When Mg substituting for Ti (site 2 of 2) in Ti2IrPtSi4 (space group Pm) (1 in 8) is calculated with r2SCAN (remark: doubtful: it includes the strain energy of another functional's geometry), the substitutional energy is 1.71 eV.
We ran PBE on the (100) surface of ordered In<sub>0.5</sub>Ga<sub>0.5</sub>N (space group Pmn2<sub>1</sub>, orthorhombic) (film 6.8 angstroms in thickness) and found that its surface energy is 1.23 J/m2.
We ran PET-OMat-S (machine-learned potential) on Ni<sub>2</sub>AsBi (space group P-6m2, hexagonal) (remark: without LO-TO splitting) and found that its highest optical phonon frequency at Γ is 257 cm^-1.
When a neutral missing platinum atom in YPtCu<sub>4</sub> intermetallic (space group F-43m, cubic) (cell size N<sub>atoms</sub> = 24) is calculated with r2SCAN, the density of electronic states g(E) within roughly 0.4 eV on either side of the Fermi level is 0.449 states/eV per atom.
When an isolated sheet of rhenium tungsten sulfide ReWS<sub>4</sub> (space group Pm, monoclinic) (1-layer slab) is calculated with PBE+D3(BJ), the density of electronic states g(E) within roughly 0.2 eV on either side of the Fermi level is 0.494 states/eV per atom.
When HfTiZr2O8 (space group C222) is calculated with LDA, the calculated maximum gap around the Fermi energy is 2.946 eV and the calculated highest occupied to lowest unoccupied eigenvalue gap is 2.946 eV.
We ran PBE on the molybdenum chromium nitride Mo<sub>3</sub>CrN<sub>4</sub> (space group P-6m2, hexagonal) (remark: doubtful) and found that its unit-cell edge length a is 2.818 Å, its c lattice constant is 11.17 Å, its theoretical density is 8.553 g/cc, its avg. NN distance r<sub>NN</sub> is 2.115 Å and its shortest interatomic contact is 2.058 Å.
We ran LDA on Ag<sub>3</sub>Cr<sub>3</sub>SeS<sub>2</sub>Te<sub>3</sub> (space group Cm, monoclinic) and found that its theoretical density is 6.816 g/cc, its avg. NN distance r<sub>NN</sub> is 2.519 Å, its unit-cell edge length a is 6.354 Å, its b-axis length is 11.00 Å, its c lattice constant is 7.325 Å and its β (conventional cell) is 106.8 °.
We ran PBE+rVV10L on a neutral missing phosphorus atom in ordered AlP<sub>0.5</sub>As<sub>0.5</sub> (space group P3m1, trigonal) (cell size N<sub>atoms</sub> = 36) (remark: doubtful) and found that its total spin moment m<sub>s</sub> of the cell is 0.249 μ_B and its largest on-site spin moment is 0.014 μ_B.
We ran r2SCAN on a (100) surface slab of PdNi<sub>5</sub> intermetallic (parent-cubic {110} orientation, with a thickness of about 8 Å) and found that its density of electronic states g(E) within roughly 0.2 eV on either side of the Fermi level is 1.023 states/eV per atom, its spin polarization P close to the Fermi level is -71.79 % and its largest on-site spin moment is 0.974 μ_B.
We ran r2SCAN on an isolated sheet of HfSSe (space group P3m1, trigonal) (number of layers: 2) (remark: doubtful) and found that its IP is 5.98 eV.
We ran PBEsol+D3(BJ) on the (111) surface of antifluorite dilithium selenide (film 3.4 angstroms in thickness) and found that its conduction band minimum below the vacuum level is 0.97 eV.
We ran PBEsol on the (010) surface of NiAsP (space group Pca21) (11.1 Å film) and found that its surface energy is 0.98 J/m2.
When Al<sub>2</sub>Ni intermetallic (space group P-3m1, trigonal) is calculated with PBEsol, the V/N is 13.5 Å^3/atom.
When the (010) surface of ordered Sr<sub>0.5</sub>Ca<sub>0.5</sub>Zn<sub>2</sub>P<sub>2</sub> (space group C2/m, monoclinic) (film 6.0 angstroms in thickness) is calculated with PBEsol, the conduction band minimum below the vacuum level is 3.33 eV.
We ran MS2 on the (110) surface of bcc elemental iron (film 10.0 angstroms in thickness) and found that its magnetic moment per atom is 2.44 μB/atom.